Computed values

Within r²SCAN, HfVAu4 (space group P4/mmm) is found to have an abs(C_Q) for V of 1.80 MHz and a highest nuclear quadrupole resonance frequency of vanadium of 0.378 MHz.

Within r²SCAN, NbO6RuSr2 (space group I4/m) is found to have an abs(C_Q) for Ru of 56.0 MHz, a highest nuclear quadrupole resonance frequency of ruthenium of 16.8 MHz, a main component V_zz of the EFG tensor at Nb of 0.04 ×10²¹ V/m², a η of the EFG at Nb of 0.00, an abs(C_Q) for Nb of 0.312 MHz and a highest nuclear quadrupole resonance frequency of niobium of 0.052 MHz.

Within r²SCAN, AlGa3Mn3Ni9 (space group Pm-3m) is found to have an abs(C_Q) for Ga of 1.33 MHz, a highest nuclear quadrupole resonance frequency of gallium of 0.666 MHz and a main component V_zz of the EFG tensor at Al of 0.00 ×10²¹ V/m².

Within r²SCAN, BeGa4MnSe8 (space group P-4) is found to have an abs(C_Q) for Mn of 1.41 MHz and a highest nuclear quadrupole resonance frequency of manganese of 0.422 MHz.

Within r2SCAN+U, CoGaO5Sr2 (space group Cmc21) is found to have an abs(C_Q) for Ga of 23.2 MHz and a highest nuclear quadrupole resonance frequency of gallium of 11.7 MHz.

Within r²SCAN, CrNaS4Ti (space group Cm) is found to have an abs(C_Q) for Cr of 4.87 MHz, a highest nuclear quadrupole resonance frequency of chromium of 2.69 MHz, a main component V_zz of the EFG tensor at Ti of -1.63 ×10²¹ V/m², a η of the EFG at Ti of 0.59, an abs(C_Q) for Ti of 9.75 MHz and a highest nuclear quadrupole resonance frequency of titanium of 2.01 MHz.

CaLaY (space group I4mm) was studied in r²SCAN, where its abs(C_Q) for La equals 11.3 MHz, its highest nuclear quadrupole resonance frequency of lanthanum equals 2.42 MHz, its main component V_zz of the EFG tensor at Y equals 2.28 ×10²¹ V/m² and its η of the EFG at Y equals 0.17.

BaSr2Ga2 (space group P4/mbm) was studied in r²SCAN, where its abs(C_Q) for Sr equals 41.4 MHz, its highest nuclear quadrupole resonance frequency of strontium equals 6.90 MHz, its main component V_zz of the EFG tensor at Ga equals -6.52 ×10²¹ V/m², its η of the EFG at Ga equals 0.67, its abs(C_Q) for Ga equals 27.0 MHz and its highest nuclear quadrupole resonance frequency of gallium equals 14.4 MHz.

Within r²SCAN, ScSiZr (space group P4/nmm) is found to have an abs(C_Q) for Zr of 19.8 MHz, a highest nuclear quadrupole resonance frequency of zirconium of 5.94 MHz, a main component V_zz of the EFG tensor at Si of -1.21 ×10²¹ V/m² and a η of the EFG at Si of 0.00.

C12H8F12I2N2 (space group P-1) was studied in r2SCAN+rVV10, where its abs(C_Q) for I equals 2067 MHz and its highest nuclear quadrupole resonance frequency of iodine equals 620 MHz.

Within r²SCAN, As2Ba2EuO8 (space group R-3m) is found to have an abs(C_Q) for Eu of 460 MHz, a highest nuclear quadrupole resonance frequency of europium of 138 MHz, a main component V_zz of the EFG tensor at As of -2.13 ×10²¹ V/m², a η of the EFG at As of 0.00, an abs(C_Q) for As of 16.0 MHz and a highest nuclear quadrupole resonance frequency of arsenic of 8.00 MHz.

Within r²SCAN, Al2CrIr2NiTi2 (space group P-4m2) is found to have an abs(C_Q) for Cr of 1.55 MHz, a highest nuclear quadrupole resonance frequency of chromium of 0.775 MHz, a main component V_zz of the EFG tensor at Ni of -0.15 ×10²¹ V/m², a η of the EFG at Ni of 0.00, an abs(C_Q) for Ni of 0.583 MHz and a highest nuclear quadrupole resonance frequency of nickel of 0.292 MHz.

Within r2SCAN+rVV10, BaClLaO2 (space group P4mm) is found to have an abs(C_Q) for La of 95.7 MHz, a highest nuclear quadrupole resonance frequency of lanthanum of 20.5 MHz, a main component V_zz of the EFG tensor at O of 1.06 ×10²¹ V/m², a η of the EFG at O of 0.09, an abs(C_Q) for O of 0.653 MHz and a highest nuclear quadrupole resonance frequency of oxygen of 0.196 MHz.

Cl8In6Mg (space group R-3) was studied in r2SCAN+rVV10, where its abs(C_Q) for In equals 123 MHz and its highest nuclear quadrupole resonance frequency of indium equals 20.3 MHz.

Within r²SCAN, IrLaSb (space group Pnma) is found to have an abs(C_Q) for Sb of 68.7 MHz and a highest nuclear quadrupole resonance frequency of antimony of 20.5 MHz.

Within r²SCAN, Cl4MgNa2 (space group Pbam) is found to have an abs(C_Q) for Mg of 3.92 MHz and a highest nuclear quadrupole resonance frequency of magnesium of 1.12 MHz.